DFT results

When triclinic Zr2Br5Cl3 (No. 1) (-1.2% biaxial strain in the (010) plane) is calculated with PBE+D3(BJ), the longest Cl–neighbour distance in the first coordination sphere is 2.677 Å and the (010) out-of-plane strain is 0.491 %.